First-principles data

Q: What does r2SCAN+rVV10 give for amorphous Hf59Si29Y12 oxide (remark: a learned potential made the glass)?
A: The density is 6.878 g/cm^3, the Young's modulus of elasticity is 117 GPa, the mean cationic coordination number ⟨CN⟩ is 5.69, the bond length averaged over all bonds is 2.037 Å and the ΔEf is -3.51 eV per atom.

Q: What does r2SCAN+rVV10 give for glassy Ge–Sb–Te–S (20 at.% Ge, 28 at.% Sb, 5 at.% Te and 47 at.% S) (remark: a learned potential made the glass)?
A: The density is 4.159 g/cm^3, the Young's modulus of elasticity is 23.7 GPa, the average coordination number Z is 2.73, the bond length averaged over all bonds is 2.480 Å and the ΔEf is -0.154 eV per atom.

Q: What does r2SCAN+rVV10 give for glassy Zn0.54Si0.26W0.2Ox (remark: a learned potential made the glass)?
A: The density is 5.023 g/cm^3, the Young's modulus of elasticity is 65.1 GPa, the mean cationic coordination number ⟨CN⟩ is 4.32, the bond length averaged over all bonds is 1.862 Å and the ΔEf is -2.18 eV per atom.